Computed values

Formula  Symmetry  Theory  Reciprocal of the direction-averaged inverse hole effective mass [m_0]
CsScSeTe  R3m  DFT (LDA)  0.320